DFT results

amorphous SiO2 with 4.1 OH per nm², Si atom (in C4H11O3Si; bonded to 3 O, and to O of the surface) of the adsorbed product of the step O-Si(OEt)3* + H2O → O-Si(OH)(OEt)2* + EtOH (earlier: Si(OEt)4 binds at O-H and loses OEt as EtOH), coverage 0.69 per nm² by r²SCAN+rVV10 (remark: one small patch, and a learned potential made the glass; the surface is metastable, as it has a lower form; the product may have lower forms) → smallest bonded Si–O distance 1.61 Å, length of the longest silicon–oxygen bond 1.64 Å, Si–O(surf) bond length 1.64 Å, vertical offset Δz from the highest non-H atom of the pre-adsorption surface 0.7 Å
reaction Ni(iPr-dad)2(g) + 6 Al(CH3)2Cl(g) → NiAl3(s) + 3 Al(CH3)Cl2(g) + 6 CH3CCH(g) + 3/2 C2H2(g) + 4 HCN(g) + 14 H2(g), iPr-dad: 1,4-diisopropyl-1,4-diazabutadiene by ωB97M(2) with measured sublimation enthalpies and rev-vdW-DF2's formation energy of the solid (remark: the same calculation in ωB97M-V missed its lab check) → heat of reaction at 298 K (ΔH) 22.19 eV
MoO2(acac)2 adsorbed on Mo(110), acac: acetylacetonate by rev-vdW-DF2 (remark: some starts fell apart, so it may be short-lived) → ΔZPE of adsorption -0.06 eV, sum of net atomic Bader charges over the adsorbate -2.44 e, work function shift on adsorption at 1 adsorbate per 1.75 nm² -0.94 eV, wavenumber of the stiffest harmonic adsorbate mode 3110 cm-1
hydroxylated monoclinic-phase HfO<sub>2</sub> (-111), OH site density 2.3 per nm² terminal plus 2.3 per nm² bridging, reaction O-H* + HfCp2Cl2 → O-Hf(C5H5)2Cl* + HCl (first ligand exchange), 1.31 nm² supercell by r²SCAN+rVV10 (remark: this method missed its lab check on barriers; a higher saddle may lie on the way; a lower path may exist; no saddle was found; the reference surface relaxed to a lower form; the surface rearranged as it relaxed) → activation energy from the start of the reaction path 1.70 eV
a free-standing (100) film of 6 cation layers cut from rutile (P42/mnm) TiO2, 2×2 cell, with 1 × (O replaced by 2 F) on each face per 54 Å² cell by r²SCAN on r²SCAN+rVV10 geometries (remark: not checked against measurements; these methods wrongly put other TiO2 phases below rutile) → energy relative to the bulk rutile (P42/mnm) phase and free HF and H2O at 0 K 124.3 meV per cation
a single Al adatom on Al(111) with In in a quarter of its top layer by r²SCAN+rVV10 (remark: not checked against measurements; the added element's arrangement is assumed) → lowest hopping diffusion barrier 0.475 eV, surface exchange barrier 0.519 eV
charge-compensated La/Ge co-doped polar orthorhombic Hf<sub>0.5</sub>Zr<sub>0.5</sub>O<sub>2</sub> (Pca2_1) with La on 6.25% and Ge on 3.12% of cation sites and vacancies on 1.56% of O sites, σ = 0, single SQS configuration, Zr<sub>15</sub>Hf<sub>14</sub>La<sub>2</sub>GeO<sub>63</sub> by r²SCAN+rVV10 → mass per unit volume 7.891 g/cm³, effective IR-active phonon frequency 292 cm-1
Si, interstitial arsenic, ground-state structure at each charge state q by HSE06 → ΔE<sub>f</sub> (q = 0) at a hydrostatic volume change ΔV/V<sub>0</sub> = -1.5% 179 meV, ΔE<sub>f</sub> (q = 0) at a hydrostatic volume change ΔV/V<sub>0</sub> = +1.5% -176 meV, strain-induced change in formation energy of the defect in charge state 0, most favourable orientation, (001) biaxial strain of +2% -318 meV, formation energy at -1% strain under [110] uniaxial stress relative to the unstrained crystal, charge state 0, energetically most favourable orientation -18 meV, formation energy at +1% strain under [110] uniaxial stress relative to the unstrained crystal, charge state 0, energetically most favourable orientation -161 meV
non-crystalline InGaZnO<sub>4</sub> formed by cooling at 3 kelvin per picosecond, Ga atom (bonded to 5 O; 3.47 Å from the defect) at interstitial H (charge +1; as a hydroxyl; nearest metals Ga at 2.5 Å, Zn at 2.7 Å, Zn at 2.7 Å, In at 2.8 Å and Zn at 2.8 Å) by r2SCAN (remark: such values missed their lab check; a learned potential made the glass) → ⁷¹Ga quadrupolar coupling constant C_Q 4.6 MHz, asymmetry parameter η of the electric field gradient tensor 0.84
S substituting for Ni at the coincidence interface of NiAl(110) with bcc Ta(110), substituting on the most compressed Ni site, one solute atom per 0.70 nm², matched at 2:3 surface cells, rotated by 0°, Ta strained by 0.1% and 0.1% by r2SCAN (remark: not checked against measurements; an idealized interface, with no sites tried inside the Ta) → solute segregation energy, referenced to a substitutional site in bulk NiAl (negative values favour segregation) 0.11 eV
reaction Co(acac)2* → Co(CH3C(O)CHC(CH2)O)(acac)* + H* on Al/Co-terminated CoAl(110), acac: acetylacetonate by harmonic transition-state theory on optB88-vdW//rev-vdW-DF2 (remark: the same calculation in rev-vdW-DF2 missed its lab check on barriers) → base-10 logarithm of the reactive sticking coefficient at 300 °C 0.0
In-Ga-Zn oxide (amorphous, 2:1:2 metal atomic ratio), Zn atom (bonded to 3 O; to 4 O without the defect; 1.67 Å from the defect) at an O vacancy (charge 0; the missing O was bonded to 1 In, 1 Ga and 1 Zn; nearest metals Zn at 1.7 Å, In at 1.8 Å, Ga at 2.4 Å, Zn at 2.9 Å and In at 3.2 Å) by LAK on r²SCAN geometries (remark: such values missed their lab check; a learned potential made the glass) → ⁶⁷Zn quadrupolar coupling constant C_Q -13.7 MHz
the reaction CH2C(CH)CH2* → CH2C(C)CH2* + H* on Mo/N-terminated β-Mo2N(001) by optB88-vdW//rev-vdW-DF2 (remark: not checked against measurements; the program warned about an electronic state) → reaction energy for separately adsorbed reactants and products -0.09 eV
solid Mo(C8H10)(CO)3 (C8H10 has SMILES Cc1cccc(C)c1), molecular crystal, space group P21/m, 2 formula units per primitive cell, hypothetical packing copied from the Cr analogue by PBE0-D4//rev-vdW-DF2 (remark: the same calculation in rev-vdW-DF2 missed its lab check on differences between like compounds) → energy of sublimation in the static-lattice approximation 104.8 kJ mol⁻¹, ΔH<sub>subl</sub> at T = 298 K 98.9 kJ mol⁻¹, static sublimation energy (D4 dispersion term only) 88.5 kJ mol⁻¹
gas-phase dissociation AuMe(PH3)⁺ → Au(PH3)⁺ + CH3 by ωB97M-V//ωB97X-D3(BJ) (remark: not checked against measurements) → dissociation energy at 0 K 1.33 eV
P_Ti in Al<sub>3</sub>Ti(110) (Al-terminated, site depth 4.0 Å), optimized geometry has P off its nominal site by RPBE on rescaled rev-vdW-DF2 geometries (remark: the same calculation in rev-vdW-DF2 missed its lab check on pure metals) → substitution energy E<sub>sub</sub> with PH<sub>3</sub> gas minus 3/2 H<sub>2</sub> as the P reservoir and solid Ti as the Ti reservoir 1.82 eV
hydroxylated cubic bixbyite In<sub>2</sub>O<sub>3</sub>(111) at a bridging OH coverage of 3.4 per nm², gain peak (mostly the O-H stretch of OH bonded to three In) in the infrared difference spectrum (after less before, reacting groups only, field normal to the surface, 20 cm-1 line width) of the step O-H* + MoO2Cl2 → O-MoO2Cl* + HCl, 1.8 nm² surface cell by r²SCAN+rVV10 (remark: such values missed their lab check in r2SCAN+rVV10; the product may have lower forms) → harmonic wavenumber 3789 cm-1
amorphous Ga-Zn-O with Ga:Zn = 5:1, O atom (bonded to 3 Ga; 3.68 Å from the defect) at interstitial H (charge -1; as H on metal; nearest metals Ga at 1.5 Å, Ga at 1.8 Å, Ga at 3.0 Å, Ga at 3.1 Å and Ga at 3.2 Å) by LAK on r²SCAN geometries (remark: such values missed their lab check; a learned potential made the glass; usually not the lowest form at this charge) → ¹⁷O quadrupolar coupling constant C_Q 5.72 MHz
wurtzite GaN with Sc on 33.3% of the cation sites, (0001) film at +1% biaxial strain, one quasi-random Ga32Sc16N48 cell by LDA (remark: the same calculation in r2SCAN+rVV10 missed its lab check) → ε<sub>∞</sub> perpendicular to c 6.20, ion-clamped dielectric constant parallel to c 6.40
Pca2₁ Hf<sub>0.5</sub>Zr<sub>0.5</sub>O<sub>2</sub> with 3.12% Mg on cation sites, compensated by vacancies on 1.56% of O sites, (111) epitaxial film, biaxial strain of +2%, alloy modelled by one Zr<sub>16</sub>Hf<sub>15</sub>MgO<sub>63</sub> SQS, spatially uniform switching where the spacer layers turn polar and the polar layers turn into spacers by PBEsol (remark: the same calculation in r2SCAN+rVV10 missed its lab check; another path to the same state is lower; real films switch at far lower fields) → theoretical intrinsic coercivity from the steepest slope of the polarization-reversal path, forward 13.0 MV/cm, homogeneous-switching coercive field from the path's steepest slope, backward 11.8 MV/cm
the reaction SiN* → N* + Si* on Si-terminated MnP-type RhSi(011) (axes b < a < c) by RPBE//rev-vdW-DF2 → activation energy from the adsorbed reactant 1.18 eV
extra Au atom on the S side of free-standing Janus monolayer WSSe in the 2H phase by rev-vdW-DF2 → stable charge state at midgap Fermi level 0.00 e
the gas-phase dissociative ionization e⁻ + SiBrI → SiBr⁺ + I + 2 e⁻ by CCSD(T)//ωB97X-D3(BJ) (remark: not checked against measurements) → thermochemical threshold at 0 K 10.09 eV
polar orthorhombic ZrO<sub>2</sub>, interstitial fluorine by r²SCAN with HSE06 band edges (remark: a lower state may be missing) → no-phonon line energy for electron trapping by the defect in charge state 0 4.14 eV, lattice reorganization energy λ (e⁻ capture, initial q = 0) 1.59 eV, average phonon energy ⟨ħω⟩ for electron trapping at a defect of charge 0 61 meV, classical electron capture barrier for charge state 0 1.03 eV, emission linewidth at 300 K for electron capture by the 0 charge state 0.81 eV